Simulation summary

* Y-Mo co-doped Pbcn HfO2 (12.5 cat.% Y, 6.25 cat.% Mo), no applied stress, one SQS realization with cell contents Hf26Y4Mo2O64: r2SCAN+rVV10 mean Bader charge of Y 2.26 e, mean Bader charge of Hf 2.73 e, mean Bader charge of Mo 2.88 e, mean Bader charge of O -1.34 e
* Y- and V-codoped o-HfO2 (Pca2₁), Y at 6.25% and V at 6.25% of the cation sublattice, no applied stress, one SQS realization with cell contents Hf28Y2V2O64: r2SCAN+rVV10 mean Bader charge of Y 2.25 e, mean Bader charge of Hf 2.73 e, mean Bader charge of V 2.36 e, mean Bader charge of O -1.34 e
* polar orthorhombic (Pca21) HfO2 with Y on 12.5% of the cation sites and compensating vacancies on 3.12% of the O sites, clamped to the polar phase's (001) plane at +2% biaxial strain, in its own lowest orientation, one quasi-random Hf28Y4O62 cell: r2SCAN+rVV10 mean Bader charge of Y 2.25 e, mean Bader charge of Hf 2.72 e, mean Bader charge of O -1.38 e